Computed values

Zr₂B in R-3m, C_B, 1 out of 8 by r²SCAN → density of states within about 0.4 eV of the Fermi energy 0.626 states/eV per atom
Ti₄NiC₂ in Cmcm, Mn_Ni, 1 out of 6 by PBEsol → density of states within about 0.4 eV of the Fermi energy 0.600 states/eV per atom
Hf₃MnIr₂ in P4/mmm by HSE03 → density of states within about 0.4 eV of the Fermi energy 0.353 states/eV per atom
V₈W in I4/mmm by r²SCAN → density of states within about 0.4 eV of the Fermi energy 1.424 states/eV per atom
Hf₃Ni₄Ge₂Si₂ in Immm by vdW-DF-C09 → density of states within about 0.4 eV of the Fermi energy 0.371 states/eV per atom
FePtPdCu in I-4m2, Pd_Pt⁰, supercell size: 32 atoms by PBEsol → density of states within about 0.4 eV of the Fermi energy 0.564 states/eV per atom, spin polarisation of the electronic states near the Fermi level -43.37 %, total spin magnetic moment of the cell 30.76 Bohr magnetons, largest atomic spin magnetic moment 3.200 Bohr magnetons
NiHfP₂ in P4/nmm by rVV10 (remark: doubtful: the average over energy may be far from the value at the Fermi level itself, and can even change the other way) → density of states within about 0.4 eV of the Fermi energy 0.512 states/eV per atom
La₆CO₅ in C2/m by WC → density of states within about 0.4 eV of the Fermi energy 0.378 states/eV per atom
Fe4Rh4Ni5 in P-1, neutral Fe-on-Rh antisite, 26-atom cell by r2SCAN+rVV10 → density of states within about 0.4 eV of the Fermi energy 0.661 states/eV per atom, spin polarisation of the electronic states near the Fermi level -40.85 %, total spin magnetic moment of the cell 41.01 Bohr magnetons, largest atomic spin magnetic moment 3.275 Bohr magnetons
Nb₂RhAl₃ in P6₃/mmc, Vac_Nb⁰, supercell size: 36 atoms by HSE06 → density of states within about 0.4 eV of the Fermi energy 0.453 states/eV per atom
NiSi2 in Fm-3m by LDA (VWN) → density of states within about 0.4 eV of the Fermi energy 0.294 states/eV per atom
Ti₅MoBi₂ in I4/mmm, Hf_Ti (14-fold site), 1 out of 20 by HISS → density of states within about 0.4 eV of the Fermi energy 0.471 states/eV per atom
YPd₅Te in P4/mmm, La_Y, 1 out of 4 by LDA → density of states within about 0.4 eV of the Fermi energy 0.371 states/eV per atom
rock-salt ScSe in Fm-3m, Te substituting for Se, 1 in 16 by BEEF-vdW → density of states within about 0.4 eV of the Fermi energy 0.705 states/eV per atom
Zr₃Ni₈Al in Cm, Vac_Ni⁰ (site 1 of 4), supercell size: 36 atoms by r2SCAN+rVV10 → density of states within about 0.4 eV of the Fermi energy 0.731 states/eV per atom
MoPt2-type WPt₂, Sb_W, 1 out of 9 by r²SCAN → density of states within about 0.4 eV of the Fermi energy 0.487 states/eV per atom
Ba₂Sr₃Al₅Sn in P-6m2 by LDA → density of states within about 0.4 eV of the Fermi energy 0.422 states/eV per atom
FeCoNi₄S₈ in I-4m2, S_Ni⁰, supercell size: 28 atoms by HSE06 → density of states within about 0.4 eV of the Fermi energy 0.389 states/eV per atom
V₂WSi₂ in P4/mbm, Ge_Si, 1 out of 12 by rMS-RPBEl → density of states within about 0.4 eV of the Fermi energy 0.733 states/eV per atom
ZrPd₁₄Sn in P4/mmm, Vac_Pd⁰ (site 1 of 5), supercell size: 32 atoms by HSEsol → density of states within about 0.4 eV of the Fermi energy 0.670 states/eV per atom
HfMoN2 in P-6m2 by r²SCAN → density of states within about 0.4 eV of the Fermi energy 0.405 states/eV per atom
BaSc₂Ni₉ in R-3m, Lu_Sc, dopant: Lu, 12.5% by SOGGA → density of states within about 0.4 eV of the Fermi energy 1.072 states/eV per atom, spin polarisation of the electronic states near the Fermi level -9.96 %, largest atomic spin magnetic moment 0.118 Bohr magnetons
Hf3Ti2C2N3 in R-3m, neutral C vacancy, 40-atom cell by GAM → density of states within about 0.4 eV of the Fermi energy 0.327 states/eV per atom
Ta₃WS₇Se in Cm by BEEF-vdW → density of states within about 0.4 eV of the Fermi energy 0.514 states/eV per atom
SrInP in Pnma by SCAN+rVV10 → density of states within about 0.4 eV of the Fermi energy 0.176 states/eV per atom
Mg₄Rh₂IrAu in C2/m by SCAN → density of states within about 0.4 eV of the Fermi energy 0.353 states/eV per atom
FeNi₉Zn₂ in P4/mmm, Vac_Ni⁰ (site 1 of 4), supercell size: 48 atoms by BEEF-vdW → density of states within about 0.4 eV of the Fermi energy 1.003 states/eV per atom, spin polarisation of the electronic states near the Fermi level -40.87 %, total spin magnetic moment of the cell 25.2 Bohr magnetons, largest atomic spin magnetic moment 2.788 Bohr magnetons
tetragonal YSi₂, Gd_Y, 1 out of 10 by PBEsol → density of states within about 0.4 eV of the Fermi energy 0.454 states/eV per atom, spin polarisation of the electronic states near the Fermi level -5.06 %, total spin magnetic moment of the cell 6.753 Bohr magnetons, largest atomic spin magnetic moment 6.917 Bohr magnetons
La₆In₂CO in Fm-3m, B_C, 1 out of 4 by PBEsol → density of states within about 0.4 eV of the Fermi energy 0.632 states/eV per atom
Mg3RhAg2 in P-3m1 by HSE03 → density of states within about 0.4 eV of the Fermi energy 0.274 states/eV per atom
A15 V₃Pt in Pm-3n, Hf_V, dopant: Hf, 16.7% by rSCAN → density of states within about 0.4 eV of the Fermi energy 1.081 states/eV per atom
YNiZn₄ in P-6m2 by r2SCAN+rVV10 → density of states within about 0.4 eV of the Fermi energy 0.515 states/eV per atom